First-principles data

Calculations on adsorbed SiCl4 on iPr-amd-precovered (1.3 nm⁻²) Ni/Si-terminated NiSi(111) (1.54 nm² cell, iPr-amd: N,N'-diisopropylacetamidinate) with rev-vdW-DF2 yield a max. Cl-Si bond length (adsorbate) of 2.04 Å.